First-principles data

Zr (space group P63/mmc), Zn migration by the interstitial mechanism | RPBE on r2SCAN geometries (remark: the same calculation in r2SCAN missed its lab check; a lower path may be missing) | highest saddle-point energy relative to the substitutional solute 2.20 eV
Ti (titanium) (space group P63/mmc), Ni_{i} diffusion | PBEsol on r2SCAN geometries (remark: the same calculation in r2SCAN missed its lab check) | highest saddle-point energy relative to the substitutional solute 1.35 eV